DFT results

Cl4 Cs1 In1 K2 in P2/m by HSE06 => mean distance from the Cs site to its 6 nearest neighbours 3.403 Å
Br4 Cs2 In1 Tl1 in P2/m by r2SCAN => mean distance from the Cs site to its 6 nearest neighbours 3.609 Å